r2SCAN+rVV10 predicts that the reaction SiH4(g) + Cl* → H* + SiH3Cl(g) (exchange with a surface group; the two bonds swap partners) at a surface Si atom on Si(110) surface covered with adsorbed chlorine (surface supercell of 1.25 nm²) (remark: not checked against measurements; includes the strain of a crowded layer) has an activation energy from the adsorbed state of 2.31 eV, an ETS relative to separated reactants of 2.15 eV, an Ea,rev (from adsorbed products) of 2.85 eV and a max(Ej − Ei) over all states i and later states j of the reaction path, including the desorbed state of 2.31 eV.
RPBE//r2SCAN+rVV10 gives the reaction aniline → NHPh* + H* (by N-H scission, with the H going to the surface's N) on pristine TiN(100) (supercell area of 1.16 nm²) (remark: r2SCAN+rVV10 missed its lab check on barriers) an activation barrier from the adsorbed state of 1.02 eV and an ETS relative to the separated reactants of 1.20 eV.
r2SCAN+rVV10 gives the reaction O-H* + SiHCl3 → O-SiHCl2* + HCl on dried amorphous SiO2, with strained, exposed Si and 1.4 free OH per nm² (1.45 nm² cell) (remark: this method missed its lab check on barriers; a higher saddle may lie on the way; one patch of a glass that a learned potential made; the slab has a lower form) an activation barrier from the adsorbed state of 0.89 eV and an ETS relative to the separated reactants of 0.32 eV.
HSE06-D3(BJ)//r2SCAN+rVV10 predicts that the reaction O-H* + HfCl4 → O-HfCl3* + HCl (first ligand exchange) on hydroxylated α-Al2O3(0001), with 5.1 terminal OH and 5.1 bridging OH per nm² (simulation cell of area 1.37 nm²) (remark: r2SCAN+rVV10 missed its lab check on barriers; a higher saddle may lie on the way; other bonds change too) has an activation energy from the adsorbed state of 1.54 eV and an overall barrier Eb (biggest climb from any state to a downstream state, up to and including desorption) of 1.54 eV.
r2SCAN+rVV10 predicts that the reaction C3H9Si* + H2 → C3H10Si + H* at a full inhibitor layer of (dimethylamino)trimethylsilane (bound by SiMe3(NMe2) + H* → SiC3H9* + C2H7N; 2.5 per nm²) on amorphous HfO2 with 6.7 OH per 100 Å² of surface (supercell area of 1.19 nm²) (remark: this method missed its lab check on layers' densities and losses; one patch of a glass that a learned potential made) has an activation barrier from the adsorbed state of 2.38 eV, an ETS relative to the separated reactants of 2.25 eV, a reaction energy from the separated reactants to the adsorbed products of 0.80 eV, an energy of the separated products relative to the separated reactants of 1.31 eV and a desorption energy E_des of the gas-phase product of 0.51 eV.
r2SCAN+rVV10 predicts that the reaction Si-C + H2O → Si-OH + H-C of one molecule with one Si-C bond in a-SiOCN containing 11 at.% H (Si40O40N18C10H14 cell) (for the bond with the lowest-energy transition state found) (remark: barely checked against measurements; the glass is a bond-switching model; probably about 0.2 eV too low, to judge by coupled cluster on molecules) has an ETS − E(lowest state of the molecule beside the bond) of 1.07 eV.
RPBE//r2SCAN+rVV10 predicts that the ligand transfer O* + Hacac → O-H* + acac*, which hands acac to a top Mo atom (originally bonded to 6 O) on unmodified α-MoO3(010) surface (cell area 1.29 nm²) (remark: not checked against measurements; the slab may be too thin) has an activation energy from the adsorbed state of 1.86 eV, a transition state energy with respect to the separated reactants of 2.11 eV, a barrier height for the reverse reaction of 0.33 eV and an effective activation energy Ea,eff (largest uphill climb from any state to a later one) of 2.11 eV.
rev-vdW-DF2//r2SCAN+rVV10 gives the etch step (*Ge)SiHF2 + H2O(g) → *GeH + SiHF2(OH)(g) (H2O breaking the last Si-Ge back bond) on Ge(111):H (1 H per top Ge) (in-plane cell area of 1.25 nm²) (remark: r2SCAN+rVV10 missed its lab check on barriers) an activation energy from the adsorbed state of 1.01 eV, a TS energy relative to isolated reactants of 0.79 eV, an Ea,rev (from adsorbed products) of 1.72 eV and a max(E_later − E_earlier) over all pairs of states on the reaction pathway, desorption included of 1.01 eV.
rev-vdW-DF2//r2SCAN+rVV10 gives the etch step (*C)3Si(OH) + HF(g) + HF(g) → (*C)2SiF(OH) + *CH + HF(g) (HF breaking the Si-C back bond, with a second HF as the proton's relay) on 4H-SiC(0001), with one OH on each top Si atom (0.98 nm² cell) (remark: r2SCAN+rVV10 missed its lab check on barriers; on the hexagonally stacked one of this polytype's two terraces) an activation energy from the adsorbed state of 3.26 eV, a TS energy relative to isolated reactants of 2.29 eV and an Ea,rev (from adsorbed products) of 1.11 eV.
HSE06-D3(BJ)//r2SCAN+rVV10 predicts that the reaction N-H* + Zr(NMe2)4 → N-Zr(NMe2)3* + HNMe2 (Zr(NMe2)4 = tetrakis(dimethylamido)zirconium) on amorphous Si3N4 film surface with NH2 and NH site densities of 4.3 and 4.3 nm⁻², respectively (supercell area of 1.16 nm²) (remark: r2SCAN+rVV10 missed its lab check on barriers; crowded by its periodic images; its edge-sharing tetrahedra may be unusually reactive; one patch of a glass that a learned potential made; the slab has a lower form) has an activation barrier from the adsorbed state of 0.36 eV and an ETS relative to the separated reactants of -0.95 eV.
rev-vdW-DF2//r2SCAN+rVV10 predicts that the reaction H* + H* → H2(g) (recombinative desorption) at two bonded surface atoms (Ge-H and Ge-H) on Si(110) surface covered with adsorbed hydrogen (surface supercell of 1.25 nm²) (remark: r2SCAN+rVV10 missed its lab check on barriers; a higher saddle may lie on the way; other bonds change too; the surface rearranged as it relaxed) has an activation energy barrier (Ea) of 2.25 eV and an Ea,rev (from adsorbed products) of 1.14 eV.